Au2ZnGa3 (space group P-4m2) by optB88-vdW (remark: doubtful: it includes the strain energy of another functional's geometry) -> energy relative to the Pn-3m ordering -9.155 meV/atom